Q: What does r2SCAN give for trigonal YSiBO5 (P31, trigonal)?
A: The energy spacing of the two uppermost valence bands is 0.50 eV.

Q: What does r2SCAN+rVV10 give for orthorhombic SrGa4Se7 (Pmn21, orthorhombic)?
A: The energy spacing of the two uppermost valence bands is 0.00 eV.